P41212 Ti5Si4(101) on F-43m BAs(110), fit 2 was studied in r²SCAN+rVV10 (remark: this method failed a lab check: work of separation), where its work of separation (WoS) equals 2.31 J/m^2.

MoP2(111) (Cmc21) on top of WP2(111) (Cmc21), lattice match 2 was studied in r²SCAN+rVV10, where its work of separation (WoS) equals 3.94 J/m^2, its shortest interfacial contact distance equals 2.48 angstrom and its ΔΦ (film relative to the substrate) equals 0.220 eV.

ZnGeAs2(110) (I-42d) on top of NaInS2(10-14) (R-3m) was studied in r²SCAN+rVV10, where its work of separation (WoS) equals 0.493 J/m^2, its shortest interfacial contact distance equals 2.40 angstrom and its interface dipole potential equals 1.23 eV.

Within r²SCAN+rVV10, Yb(110) (Fm-3m) on top of SrO(100) (Fm-3m), lattice match 2 (remark: this method failed a lab check: work of separation) is found to have a work of separation (WoS) of 1.07 J/m^2.